Calculated properties

Compound  System  Theory  ²⁷Al CQ [MHz]  Atomic spin population (Voronoi partitioning) [electrons]
corundum (aluminum oxide)  zirconium incorporated on the aluminum sublattice paired with zirconium incorporated on the aluminum sublattice, charge -1, spin 1/2, about Ci symmetry, nucleus: Al with 6 O at 1.83 to 2.11 Å, 2.77 Å from the atom with the most spin, mean of 2 alike  DD-PBE0 on HSE06 geometries  -8.17  0.002